First-principles data

HSE06 on r2SCAN geometries predicts that a Zn atom (bonded to 4 O at 1.88 to 2.23 Å) in melt-quenched amorphous InGaZnO₄ (quench rate 3 K/ps) (undefected host, quenched structure no. 8) (remark: such values missed their lab check; a learned potential made the glass) has a ⁶⁷Zn quadrupolar coupling constant C_Q of 31.4 MHz.